According to RPBE, P substituting for Sc at the Σ11 (113)[1-10] symmetric tilt grain boundary in L12 Al3Sc (one solute atom per 1.11 nm²) (remark: not checked against measurements; the solute relaxes over 1 Å off that site) has an E$_{seg}$,min (from a substitutional site in bulk Al$_{3}$Sc, negative if bound) of -1.28 eV.